Simulation summary

* Li2CdGeS4 [I-4]: r2SCAN total magnetic moment per atom 0.0 μ_B/atom
* Li2Cd3O4 [R-3m]: r2SCAN total magnetic moment per atom 0.0 μ_B/atom
* P3N3Br3F3 [Cmc2_1]: r2SCAN+rVV10 total magnetic moment per atom 0.0 μ_B/atom
* iron monosilicide [P6/mmm]: r2SCAN total magnetic moment per atom 0.0 μ_B/atom [measured: FeSi (phase not stated): saturation moment per atom 0.1 μB (5 K, disordered alloy, per Fe atom, magnetisation measurements)]
* schafarzikite-type CoAs2O4: r2SCAN+U total magnetic moment per atom 0.0 μ_B/atom
* Pd4InSi [Pnma]: r2SCAN total magnetic moment per atom 0.0 μ_B/atom
* rubidium cobalt fluoride [P6_3/mmc]: r2SCAN (remark: the magnetic order is undecided) total magnetic moment per atom 0.0 μ_B/atom
* Dy3Ni6Al2 [Im-3m]: r2SCAN (remark: 4f moments left out) total magnetic moment per atom 0.0 μ_B/atom
* Fe2Ir3 [I4/mmm]: r2SCAN total magnetic moment per atom 0.0 μ_B/atom
* CuGa2AsTe2 [I-4m2]: r2SCAN total magnetic moment per atom 0.0 μ_B/atom
* BaNi2Sb4 [Fddd]: r2SCAN total magnetic moment per atom 0.0 μ_B/atom
* Ba5(BO3)3Br [C222_1]: PBE0 total magnetic moment per atom 0.0 μ_B/atom